Computed values

Compound	Symmetry	System	Theory	Remark	Result
Ta3LuO9	P21/m	(10-1) surface plane, outermost layer Lu, subsurface 2 O	DFT-r2SCAN	-	E − E_VBM of occupied surface states 0.48 eV; direction-averaged surface stress (tensile positive) 1.2 N/m
C4H6MnO6	P212121	(010) surface plane, outermost layer H, subsurface HO, O, H (out of C2H), half a layer of H, 2 C (out of C2H) and O	r2SCAN+U+rVV10	-	E − E_VBM of occupied surface states 0.55 eV; direction-averaged surface stress (tensile positive) -0.1 N/m
ZrCaTeO6	P-31c	(11-24) surface plane, outermost layer O, subsurface O and CaZrTeO2	DFT-r2SCAN	-	E − E_VBM of occupied surface states 0.48 eV; E_CBM − ESS (lowest unoccupied surface state) 0.22 eV; direction-averaged surface stress (tensile positive) 0.8 N/m
SrN6	Fddd	(001) surface plane, outermost layer half a layer of N, subsurface Sr	DFT-r2SCAN	-	E − E_VBM of occupied surface states 0.86 eV; direction-averaged surface stress (tensile positive) -0.3 N/m
ZnSr2Ge2O7	P-421m	(100) surface plane, outermost layer O, subsurface Sr	DFT-r2SCAN	-	E − E_VBM of occupied surface states 0.79 eV; direction-averaged surface stress (tensile positive) 0.9 N/m
Sr2V2O7	P-1	(100) surface, ending in O over O and O	DFT-r2SCAN	-	E − E_VBM of occupied surface states 0.15 eV; direction-averaged surface stress (tensile positive) 0.9 N/m
gamma-Ca2GeO4	-	(110) surface plane, outermost layer GeO, subsurface 2 O and O	DFT-r2SCAN	-	E − E_VBM of occupied surface states 0.93 eV; E_CBM − ESS (lowest unoccupied surface state) 0.22 eV; direction-averaged surface stress (tensile positive) -0.1 N/m
gamma-In2Se3	P61	(11-20) surface, ending in Se over Se and In6Se6	r2SCAN+rVV10	-	E − E_VBM of occupied surface states 0.22 eV; direction-averaged surface stress (tensile positive) 0.2 N/m
MgS	R3m	(11-20) surface plane, outermost layer MgS, subsurface MgS	DFT-r2SCAN	-	E − E_VBM of occupied surface states 0.21 eV; direction-averaged surface stress (tensile positive) 0.1 N/m
GaY3O6	Cmc21	(010) surface plane, outermost layer 2 O, subsurface O and 3 Y	DFT-r2SCAN	-	E − E_VBM of occupied surface states 0.97 eV; E_CBM − ESS (lowest unoccupied surface state) 0.19 eV; direction-averaged surface stress (tensile positive) -1.8 N/m
triclinic WCuO4	-	(101) surface plane, outermost layer O, subsurface O	DFT-r2SCAN	-	E − E_VBM of occupied surface states 0.10 eV; E_CBM − ESS (lowest unoccupied surface state) 0.35 eV; direction-averaged surface stress (tensile positive) 0.4 N/m
orthorhombic perovskite HfCaO3	-	(001) surface plane, outermost layer 2 O, subsurface O	DFT-r2SCAN	-	E − E_VBM of occupied surface states 0.24 eV; E_CBM − ESS (lowest unoccupied surface state) 0.29 eV; direction-averaged surface stress (tensile positive) 2.8 N/m
BeB2C2	Pmmn	(231) surface, ending in BeB4 over BeC4 and BeB4	DFT-r2SCAN	-	E − E_VBM of occupied surface states 0.88 eV; direction-averaged surface stress (tensile positive) -0.5 N/m
Pr6N3S4Br	Pnma	(102) surface plane, outermost layer S, subsurface 2 Pr	DFT-r2SCAN	4f levels left out	E − E_VBM of occupied surface states 0.65 eV; E_CBM − ESS (lowest unoccupied surface state) 0.68 eV; direction-averaged surface stress (tensile positive) 0.6 N/m
Ga2In6PtO8	Fm-3m	(110) surface plane, outermost layer half a layer of In, subsurface 2 O	DFT-r2SCAN	-	E − E_VBM of occupied surface states 0.32 eV; direction-averaged surface stress (tensile positive) -0.1 N/m
titanite-type CaGe2O5	C2/c	(100) surface plane, outermost layer O, subsurface O and CaGe2O	DFT-r2SCAN	-	E − E_VBM of occupied surface states 0.31 eV; E_CBM − ESS (lowest unoccupied surface state) 0.15 eV; direction-averaged surface stress (tensile positive) 2.4 N/m
SnCaO3	Imma	(121) surface plane, outermost layer 2 O, subsurface O	DFT-r2SCAN	-	E − E_VBM of occupied surface states 0.44 eV; E_CBM − ESS (lowest unoccupied surface state) 0.40 eV; direction-averaged surface stress (tensile positive) 1.4 N/m
trigonal Cr2S3	-	(2-1-14) surface plane, outermost layer 3 S, subsurface 4 Cr	DFT-r2SCAN	-	E − E_VBM of occupied surface states 0.30 eV; E_CBM − ESS (lowest unoccupied surface state) 0.22 eV; direction-averaged surface stress (tensile positive) 0.9 N/m
Ga2SrO4	P21/c	(010) surface plane, outermost layer O, subsurface 2 O	DFT-r2SCAN	-	E − E_VBM of occupied surface states 1.12 eV; direction-averaged surface stress (tensile positive) -0.7 N/m
Sr2NiTeO6	Fm-3m	(100) surface, ending in half a plane of Sr2O2 over NiTeO4, Sr2O2 and NiTeO4	r2SCAN+U	-	E − E_VBM of occupied surface states 0.22 eV; E_CBM − ESS (lowest unoccupied surface state) 0.21 eV; direction-averaged surface stress (tensile positive) 1.5 N/m
downeyite (SeO2)	-	(110) surface plane, outermost layer half a layer of O, subsurface half a layer of Se, half a layer of O, half a layer of Se, 2 O, half a layer of O and Se	r2SCAN+rVV10	-	E − E_VBM of occupied surface states 0.22 eV; direction-averaged surface stress (tensile positive) -0.2 N/m
C6H8KN5O2	C2/c	(100) surface plane, outermost layer H, subsurface H and H	r2SCAN+rVV10	-	E − E_VBM of occupied surface states 0.20 eV; direction-averaged surface stress (tensile positive) 0.1 N/m
C14H28Cu2O20	P-1	(010) surface, ending in HO (out of H2O) over H (out of H2O) and H	r2SCAN+rVV10	-	E − E_VBM of occupied surface states 0.16 eV; E_CBM − ESS (lowest unoccupied surface state) 0.10 eV; direction-averaged surface stress (tensile positive) 0.6 N/m
tetragonal CaCl2	-	(101) surface plane, outermost layer Cl, subsurface Ca	r2SCAN+rVV10	-	E − E_VBM of occupied surface states 0.23 eV; direction-averaged surface stress (tensile positive) 0.4 N/m